Computed values

r2SCAN+rVV10 with HSE06 band edges run on P41212 SiO2(101) covered by Pmmn TaNi3(001) (remark: this method failed a lab check: a barrier's change between two metals on one substrate) finished: Schottky barrier height for electrons = 2.88 eV, Schottky barrier height for holes = 4.67 eV